Computed values

r2SCAN run on Ir3CuAl4 (space group I4/mmm), I4/mmm ordered phase, 42% dissimilar pairs finished: N(E) within ~0.4 eV of E_F = 0.249 states/eV per atom
GLLB-SC run on WAlO4 (space group C2/m) (remark: doubtful) finished: hole eff. mass (directional harmonic avg.) = 7.514 m_e